Q: What does rev-vdW-DF2 give for Si at the coherently matched interface of an h-BN bilayer with Cu(111) (1 solute per 0.66 nm², 1:1 surface unit cell match, twist angle 0°, BN strain 0.7% and 0.7%) (remark: the same calculation in r2SCAN missed its lab check; an idealized interface, with no sites tried inside the BN; includes a transfer of charge that parted faces wouldn't have)?
A: The Rice-Wang change in cleavage work per impurity atom (negative when embrittling), impurity left on the BN side of the cleaved interface is 4.44 eV.